We ran RPBE + transition-state theory with a kT/h prefactor on a Ge dangling bond backed by two Si and one Ge near the interface of SiO2 on relaxed Si0.75Ge0.25(001) (0.9 Å into the Si0.75Ge0.25 from interface 1, total charge 0, reaction: Ge-H → bare Ge + H in a nearby bond) (remark: one path at one site in one model; the products have a lower arrangement; the same calculation in HSE06 missed its lab check) and found that its log10 of the ZPE-corrected reverse rate constant in s⁻¹ at 125 °C is 10.9 and its log10 of the ZPE-corrected reverse rate constant in s⁻¹ at 400 °C is 11.9.
When an O vacancy near the interface of HfO2/SiO2 on Si(110) (0.5 Å into the amorphous SiO2 from interface 1, the upper (110) face of Si against SiO2, total charge 0, reaction: Si-Si + HF → Si-F + H-Si) is calculated with r2SCAN + transition-state theory with a kT/h prefactor (remark: one path at one site in one model; not checked against measurements), the log10 of the ZPE-corrected reverse rate constant in s⁻¹ at 125 °C is -18.6 and the log10 of the ZPE-corrected reverse rate constant in s⁻¹ at 400 °C is -5.5.
We ran HISS + transition-state theory with a kT/h prefactor on a near-interface dangling-bond defect on a C atom bonded to three Si atoms, in SiO2 on the polar (0001)/(000-1) surfaces of 4H-SiC (0.8 Å into the 4H-SiC from interface 2, the C face, (000-1), of 4H-SiC against SiO2, total charge +1, reaction: among the atoms of C-H + H on an anion, a step that breaks O-H and forms C-H) (remark: one path at one site in one model; a more direct path may be much lower; the same calculation in HSE06 missed its lab check) and found that its log10 of the ZPE-corrected reverse rate constant in s⁻¹ at 125 °C is 7.2 and its log10 of the ZPE-corrected reverse rate constant in s⁻¹ at 400 °C is 9.8.
We ran HSE06 + transition-state theory with a kT/h prefactor on Si dangling bond with two Si and one O back bonds near the Si(001)/SiO2 interface (1.2 Å into the Si from interface 1, total charge 0, reaction: Si• + NH3 → Si-NH2 + H) (remark: one path at one site in one model; the bonds that change differ from those named; the released atom ends up bonded, not free; only one step of a longer route, starting from an intermediate; the products have a lower arrangement; not checked against measurements) and found that its log10 of the ZPE-corrected reverse rate constant in s⁻¹ at 125 °C is 9.0 and its log10 of the ZPE-corrected reverse rate constant in s⁻¹ at 400 °C is 10.8.
When N-vacancy defect near the interface between Al2SiO5 and GaN(0001) (4.1 Å into the GaN from interface 1, the Ga face, (0001), of GaN against Al2SiO5, total charge +1, reaction: the N vacancy + H2 → 2 H on its cations) is calculated with HSE06 + transition-state theory with a kT/h prefactor (remark: one path at one site in one model; the H2 is bound to the site; more than one step, with one saddle converged; not checked against measurements), the log10 of the ZPE-corrected reverse rate constant in s⁻¹ at 125 °C is -9.9 and the log10 of the ZPE-corrected reverse rate constant in s⁻¹ at 400 °C is -0.3.